Simulation summary

binary-encounter-Bethe (BEB) theory on Hartree-Fock orbitals with an ωB97M-V threshold gives gaseous PtF(acac) (name: (acetylacetonato)fluoroplatinum) (remark: not checked against measurements) a maximum total ionisation cross section by electron impact of 19.5 Å² and an electron energy at which the ionization cross section peaks of 88 eV.
binary-encounter-Bethe (BEB) theory on G0W0 levels//ωB97X-D3(BJ) gives gaseous SeEtF (name: ethylfluoroselenium) (remark: this method missed its lab check) a maximum total ionisation cross section by electron impact of 11.0 Å².
binary-encounter-Bethe (BEB) theory on G0W0 levels//ωB97X-D3(BJ) predicts that gaseous AlF(OH) (name: fluoro(hydroxo)aluminium) (remark: this method missed its lab check) has a maximum total ionisation cross section by electron impact of 5.93 Å².
binary-encounter-Bethe (BEB) theory on G0W0 levels//ωB97X-D3(BJ) predicts that gaseous Si(O)MeF (name: fluoro(methyl)oxosilicon) (remark: this method missed its lab check) has a maximum total ionisation cross section by electron impact of 8.34 Å².